First-principles data

Task: estimate the optB86b-vdW on r²SCAN geometries result for Sn diffusion by exchange with a vacancy in ruthenium aluminide (space group Pm-3m) (Al-substitutional, in a pair with V_Al, rich limits at Δμi = 0 or zero vacancy formation energy, whichever is reached first, without other compounds) (remark: the same calculation in r2SCAN missed its lab check; a structure wasn't relaxed in its final electronic state; the vacancy wasn't relaxed in its final electronic state; diffusion in real samples may be far faster).
Answer: Q with thermal equilibrium vacancies (Ru-rich limit) 5.27 eV and Q with thermal equilibrium vacancies (Al-rich limit) 6.52 eV

Q: What does DFT-r2SCAN give for Al diffusion by exchange with a vacancy in titanium mononitride (space group Fm-3m) (N-substitutional, in a pair with V_N, rich limits at Δμi = 0 or zero vacancy formation energy, whichever is reached first, without other compounds) (remark: this method missed its lab check; diffusion in real samples may be far faster)?
A: The Q with thermal equilibrium vacancies (Ti-rich limit) is 2.07 eV and the Q with thermal equilibrium vacancies (N-rich limit) is 4.28 eV.

Q: What does optB86b-vdW on r²SCAN geometries give for Zr vacancy diffusion in zirconium diboride (space group P6/mmm) (self-diffusion, rich conditions limited only by precipitation of the pure elements or spontaneous vacancies, not by secondary compounds) (remark: the same calculation in r2SCAN missed its lab check; may not be converged with the cell's size; diffusion in real samples may be far faster)?
A: The Q with thermal equilibrium vacancies (Zr-rich limit) is 11.46 eV and the Q with thermal equilibrium vacancies (B-rich limit) is 8.30 eV.

Task: estimate the optB86b-vdW on r²SCAN geometries result for In diffusion by exchange with a vacancy in nickel monosilicide (space group Pnma) (substitutional on the Si site, paired with a Si vacancy, b < a < c setting, chemical potentials limited by the elemental phases or spontaneous vacancy formation, competing compounds neglected) (remark: the same calculation in r2SCAN missed its lab check; an upper bound; diffusion in real samples may be far faster).
Answer: Q with thermal equilibrium vacancies (Ni-rich limit) 2.08 eV and Q with thermal equilibrium vacancies (Si-rich limit) 3.06 eV

Task: estimate the PBEsol on r²SCAN geometries result for Al migration by the vacancy mechanism in NiAl (space group Pm-3m) (self-diffusion, rich limits set by the pure elements or spontaneous vacancies, ignoring other compounds) (remark: the same calculation in r2SCAN missed its lab check; an upper bound; diffusion in real samples may be far faster).
Answer: Q with thermal equilibrium vacancies (Ni-rich limit) 2.83 eV and Q with thermal equilibrium vacancies (Al-rich limit) 3.95 eV

Q: What does DFT-r2SCAN give for Si diffusion by exchange with a vacancy in titanium (space group P63/mmc) (replacing titanium, with a titanium-site vacancy as its partner) (remark: this method missed its lab check on differences between solutes)?
A: The intrinsic diffusion activation energy (equilibrium vacancies) is 3.41 eV and the Ea for diffusion at constant cv is 1.07 eV.

Task: estimate the DFT-r2SCAN result for Cu diffusion by exchange with a vacancy in molybdenum mononitride (space group Pnma) (substituting for Mo, with an Mo vacancy partner, cell setting b < c < a, rich conditions bounded by the elemental phases or by spontaneous vacancy formation, other compounds neglected) (remark: this method missed its lab check; the perfect host can distort, which makes this less sure; a structure wasn't relaxed in its final electronic state; diffusion in real samples may be far faster).
Answer: Q with thermal equilibrium vacancies (Mo-rich limit) 3.27 eV and Q with thermal equilibrium vacancies (N-rich limit) 2.24 eV

Task: estimate the PBEsol on r²SCAN geometries result for Ga migration by the vacancy mechanism in TiAl3 (space group I4/mmm) (on Al's site, paired with a vacancy of Al, rich limits set by the pure elements or spontaneous vacancies, ignoring other compounds) (remark: the same calculation in r2SCAN missed its lab check; an upper bound; diffusion in real samples may be far faster).
Answer: Q with thermal equilibrium vacancies (Ti-rich limit) 2.81 eV and Q with thermal equilibrium vacancies (Al-rich limit) 3.35 eV

Q: What does PBEsol on r²SCAN geometries give for Co migration by the vacancy mechanism in RuTi (space group Pm-3m) (on Ti's site, paired with a vacancy of Ti, rich limits set by the pure elements or spontaneous vacancies, ignoring other compounds) (remark: the same calculation in r2SCAN missed its lab check; an upper bound; diffusion in real samples may be far faster)?
A: The Q with thermal equilibrium vacancies (Ru-rich limit) is 5.08 eV and the Q with thermal equilibrium vacancies (Ti-rich limit) is 6.59 eV.

Task: estimate the DFT-r2SCAN result for Ni diffusion by exchange with a vacancy in tantalum metal (space group Im-3m) (replacing tantalum, with a tantalum-site vacancy as its partner) (remark: this method missed its lab check on differences between solutes).
Answer: intrinsic diffusion activation energy (equilibrium vacancies) 4.21 eV and Ea for diffusion at constant cv 1.04 eV

Task: estimate the optB86b-vdW on r²SCAN geometries result for Ti diffusion by exchange with a vacancy in zirconium mononitride (space group Fm-3m) (Zr-substitutional, in a pair with V_Zr, rich limits at Δμi = 0 or zero vacancy formation energy, whichever is reached first, without other compounds) (remark: the same calculation in r2SCAN missed its lab check; diffusion in real samples may be far faster).
Answer: Q with thermal equilibrium vacancies (Zr-rich limit) 6.76 eV and Q with thermal equilibrium vacancies (N-rich limit) 3.94 eV

Task: estimate the RPBE on r²SCAN geometries result for Si diffusion by exchange with a vacancy in tungsten carbide (space group P-6m2) (W-substitutional, in a pair with V_W, rich limits at Δμi = 0 or zero vacancy formation energy, whichever is reached first, without other compounds) (remark: the same calculation in r2SCAN missed its lab check; diffusion in real samples may be far faster).
Answer: Q with thermal equilibrium vacancies (W-rich limit) 8.59 eV and Q with thermal equilibrium vacancies (C-rich limit) 8.18 eV